Crystal  Space group  Theory  Remark  Result  experiment
BiAl3HgSb2Te  Pmm2, #25  r²SCANh  -  calculated direct gap Eg^dir 0.41 eV; mass per unit volume 5.68 g/cc; energy relative to competing phases 72 meV/atom  -
CsKCdSiTe4  C2/c  HSE06  -  calculated direct gap Eg^dir 1.73 eV; mass per unit volume 4.27 g/cc; energy relative to competing phases 18 meV/atom  -
ordered K0.5Li0.5Si  I41/acd, #142  HSE06  -  calculated direct gap Eg^dir 2.08 eV  -
TmHO  Pnma  HSE06  4f levels left out  calculated direct gap Eg^dir 4.71 eV; calculated band gap in the presence of spin-orbit coupling 4.00 eV  -
PdSiS3  C2/m, #12  HSE06  -  calculated direct gap Eg^dir 2.63 eV  -
SiTe2  I-43m  HSE06  -  calculated direct gap Eg^dir 2.30 eV  -
Zn3(PO4)2  R-3m  PBEsol  -  calculated direct gap Eg^dir 2.84 eV  -
Ga2Sr2O5  Pbca, #61  r²SCANh  -  calculated direct gap Eg^dir 4.66 eV; calculated band gap in the presence of spin-orbit coupling 4.66 eV; mass per unit volume 5.11 g/cc; energy relative to competing phases -1 meV/atom  -
BiAgO2  Aem2, #39  HSE06  -  calculated direct gap Eg^dir 1.93 eV  -
geikielite (magnesium titanium trioxide)  -  HSE06  -  calculated direct gap Eg^dir 5.33 eV  band gap = 3.7 eV (geikielite)
Cd3Sr3Sb4  I-43d, #220  HSE06  -  calculated direct gap Eg^dir 1.13 eV  -
GaAsSe4  I-4, #82  HSE06  -  calculated direct gap Eg^dir 2.18 eV  -
titanium(IV) oxide  Pn-3m, #224  HSE06  -  calculated direct gap Eg^dir 4.49 eV  TiO2 (anatase, I41/amd): smallest direct gap = 3.5 eV
PClF4  Cmcm, #63  HSE06  -  calculated direct gap Eg^dir 7.37 eV  -
SnZrO4  I41md, #109  HSE06  -  calculated direct gap Eg^dir 4.05 eV; calculated band gap in the presence of spin-orbit coupling 4.05 eV  -
ordered GaGeSe0.5S0.5  P3m1, #156  HSE06  -  calculated direct gap Eg^dir 0.87 eV; calculated band gap in the presence of spin-orbit coupling 0.76 eV  -